Computed values

SevenNet-0 (machine-learned potential) predicts that rhombohedral ZrNb₃O₆ [R3̄] has a G_VRH of 44.07 GPa, an E_VRH of 117.9 GPa, an elastic stiffness coefficient c11 of 178.8 GPa, an elastic stiffness coefficient c12 of 96.25 GPa, an elastic stiffness coefficient c13 of 89.93 GPa and an elastic stiffness coefficient c33 of 176.4 GPa.
PBEsol gives cubic aluminum niobate [F4̄3m] a V/N of 24 Å³ per atom.
AM05 predicts that rhombohedral Mg₂Cd₂HgTe₅ [R3m] (biaxially strained by -2.4% in the (0001) plane) has a theoretical band gap of 0.8 eV.
r2SCAN+SOC gives tetragonal lithium orthoniobate [I4/mmm] (at a pressure of 3 GPa) a theoretical direct band gap of 1.661 eV.
GW (G₀W₀@PBE) predicts that orthorhombic GaAl₂P₃ [C222₁] has a theoretical direct band gap of 2.121 eV.
PBEsol gives Heusler FeCo₂Ge [Fm3̄m] (ε_[110] = +1.2%, uniaxial) a frequency of the lowest Γ-point optical mode (negative values denote imaginary frequencies) of 199.9 cm-1.
r2SCAN gives tetragonal Hf₃TaRh₂ [P4/mmm] a ρ × λ parallel to the c axis of 46.42 10⁻¹⁶ Ω m².
rVV10 gives trigonal Ti₂SnS₅Se [P3m1] a formation energy from the elements of -1.0 eV atom⁻¹.
r2SCAN gives Ca2Os2Ge2C [C2/m] (on the lattice of Ca2Fe2Ge2C) a frequency of the lowest Γ-point optical mode (negative values denote imaginary frequencies) of 121.8 cm-1.
HSE03+SOC predicts that NaSrCaInBr6 [R3] has a V/N of 36 Å³ per atom.
r2SCAN+D3(BJ) predicts that Sn3PtS6Se2 [P3m1] (+1.2% uniaxial strain along [11-20]) has a strain energy Es of 1.273 meV/atom and a σ (uniaxial, tension positive) of 1.476 GPa.
PBEsol predicts that ScGe2TaO8 [I-4] (remark: doubtful: two programs disagree under PBEsol) has an orientation-averaged phonon thermal conductivity at 300 K of 6.818 W/mK, an in-plane (⊥ c) lattice thermal conductivity at 300 K of 7.618 W/mK, a κL along the c axis at 300 K of 5.218 W/mK and an orientation-averaged phonon thermal conductivity at 300 K for isotopically pure material of 6.857 W/mK.
TM gives tetragonal LaY₂Cu [P4/mmm] a density of electronic states g(E) within roughly 0.2 eV on either side of the Fermi level of 1.350 states/eV per atom and a Fermi velocity averaged over the Fermi surface of 2.851 10⁵ m/s.
PBEsol gives cubic Pt₆Al₂B [Fm3̄m] a V/N of 14 Å³ per atom.
HSE06 predicts that tetragonal ZrTiAs [I4/mmm] (at a pressure of 5 GPa) has a frequency of the lowest Γ-point optical mode (negative values denote imaginary frequencies) of 123.9 cm-1.
PBEsol predicts that monoclinic Au₂AgNiIn₂ [C2] (biaxially strained by +2% in the (010) plane) (remark: without LO-TO splitting) has a top zone-centre optical mode of 219 cm-1.
r2SCAN gives tetragonal Ge₃Si₂C [I4̄m2] (biaxially strained by +1% in the (001) plane) a lattice strain Δd/d0 of the (001) planes of -0.657 %.
r2SCAN predicts that tetragonal Pt₃Zn [I4/mmm] (same cell size and shape as Ir₃Zn) has a density of electronic states g(E) within roughly 0.2 eV on either side of the Fermi level of 1.008 states/eV per atom, a Fermi velocity averaged over the Fermi surface of 3.018 10⁵ m/s, a ħω_p (directional average) of 4.973 eV, an in-plane Drude plasma frequency of 5.086 eV, a ρ0λ averaged over transport directions of 8.784 10⁻¹⁶ Ω m² and a ρλ figure of merit for basal-plane transport of 7.630 10⁻¹⁶ Ω m².
SevenNet-l3i5 (machine-learned potential) predicts that tetragonal In₂GaAl₂As₅ [I4̄m2] has a frequency of the lowest Γ-point optical mode (negative values denote imaginary frequencies) of 47.55 cm-1.
PBEsol predicts that orthorhombic zinc metatitanate [Cmc2₁] has a theoretical direct band gap of 2.524 eV. In experiments on ZnTiO3 (R-3), the band gap is 3.06 eV.
r2SCAN gives TiVC [Pmn21] a formation energy from the elements of -0.7 eV atom⁻¹.
PBEsol gives hexagonal SrPdO₃ [P6₃mc] an elastic stiffness coefficient c13 of 29.89 GPa, an elastic stiffness coefficient c33 of 231.9 GPa, an elastic stiffness coefficient c44 of 1.94 GPa and a νH of 0.377.
PBEsol+U gives MgCd2F6 [P-31m] an average electron effective mass of 0.47 m₀.
r2SCAN gives orthorhombic Sc₂PtCuAl₄ [Amm2] a V/N of 17 Å³ per atom.